Simulation summary

Q: What does r2SCAN on HSE06 geometries give for a Mn-on-B substitution (MnB) in cubic BN (charge +1, spin 1/2, about D2d symmetry, nucleus: B with 4 N at 1.56 to 1.57 Å, 3.62 Å from the atom with the most spin, mean of 4 alike)?
A: The ¹¹B quadrupolar coupling constant CQ is -0.11 MHz and the net spin within the atom's Voronoi cell is 0.000 electrons.